Computed values

monoclinic Sr6Lu2Al4O15 (C2) by r²SCAN => mean Bader effective charge Q_B of Sr 1.61 e, mean Bader effective charge Q_B of Lu 2.18 e, mean Bader effective charge Q_B of Al 2.54 e, mean Bader effective charge Q_B of O -1.61 e
tetragonal Y2Rh4SnGe3 (P-4m2) by r²SCAN => mean Bader effective charge Q_B of Y 1.81 e, mean Bader effective charge Q_B of Rh -0.97 e, mean Bader effective charge Q_B of Sn 0.39 e, mean Bader effective charge Q_B of Ge -0.04 e
Cs4FeSbCl12 (P4/mmm) by r²SCAN+U+rVV10 => mean Bader effective charge Q_B of Cs 0.87 e, mean Bader effective charge Q_B of Fe 1.69 e, mean Bader effective charge Q_B of Sb 2.33 e, mean Bader effective charge Q_B of Cl -0.63 e
tetragonal Ti2NbRh (P4/mmm) by r²SCAN => mean Bader effective charge Q_B of Ti 1.12 e, mean Bader effective charge Q_B of Nb -0.65 e, mean Bader effective charge Q_B of Rh -1.58 e
cubic Eu6In2NH (Fm-3m) by r²SCAN+rVV10 => mean Bader effective charge Q_B of Eu 1.09 e, mean Bader effective charge Q_B of In -1.96 e, mean Bader effective charge Q_B of N -1.85 e, mean Bader effective charge Q_B of H -0.77 e
orthorhombic Pd3ZnB (Cmmm) by r²SCAN => mean Bader effective charge Q_B of Pd -0.23 e, mean Bader effective charge Q_B of Zn 0.43 e, mean Bader effective charge Q_B of B 0.25 e
cubic ScAg2Ga (F-43m) by r²SCAN => mean Bader effective charge Q_B of Sc 1.51 e, mean Bader effective charge Q_B of Ag -0.51 e, mean Bader effective charge Q_B of Ga -0.49 e
triclinic C11H12O6 (P-1) by r²SCAN+rVV10 => mean Bader effective charge Q_B of C 0.48 e, mean Bader effective charge Q_B of H 0.17 e, mean Bader effective charge Q_B of O -1.21 e
cubic Sc3HgO (Pm-3m) by r²SCAN => mean Bader effective charge Q_B of Sc 1.45 e, mean Bader effective charge Q_B of Hg -2.73 e, mean Bader effective charge Q_B of O -1.61 e
monoclinic Ag(NO3)2 (P2_1/c) by r²SCAN+rVV10 => mean Bader effective charge Q_B of Ag 1.10 e, mean Bader effective charge Q_B of N 0.90 e, mean Bader effective charge Q_B of O -0.48 e
monoclinic Ni2Al5 (C2/c) by r²SCAN => mean Bader effective charge Q_B of Ni -3.84 e, mean Bader effective charge Q_B of Al 1.53 e
full-Heusler Fe2MnGe by r²SCAN => mean Bader effective charge Q_B of Fe 0.00 e, mean Bader effective charge Q_B of Mn 0.41 e, mean Bader effective charge Q_B of Ge -0.40 e
Bi3In5S12 (C2/m) by r²SCAN => mean Bader effective charge Q_B of Bi 1.37 e, mean Bader effective charge Q_B of In 1.44 e, mean Bader effective charge Q_B of S -0.94 e
monoclinic K2Ni3F8 (C2/m) by r²SCAN+U => mean Bader effective charge Q_B of K 0.91 e, mean Bader effective charge Q_B of Ni 1.48 e, mean Bader effective charge Q_B of F -0.78 e
monoclinic C18H10F2N2O4 (P2_1/c) by r²SCAN+rVV10 => mean Bader effective charge Q_B of C 0.37 e, mean Bader effective charge Q_B of H 0.21 e, mean Bader effective charge Q_B of O -1.18 e, mean Bader effective charge Q_B of N -1.30 e, mean Bader effective charge Q_B of F -0.67 e
Y4SiSbTe2 (P2/m) by r²SCAN+rVV10 => mean Bader effective charge Q_B of Y 1.72 e, mean Bader effective charge Q_B of Si -2.18 e, mean Bader effective charge Q_B of Sb -1.82 e, mean Bader effective charge Q_B of Te -1.43 e